Computed values

We ran DD-r2SCANH on potassium on the strontium site in CsSrF<sub>3</sub> in Pm-3m, No. 221 (substitution level 1/8) and found that its calculated widest band gap in the vicinity of the Fermi level is 7.786 eV, its net spin magnetisation per cell is 1 μ_B and its largest local spin magnetic moment μ<sub>spin</sub> is 0.157 μ_B.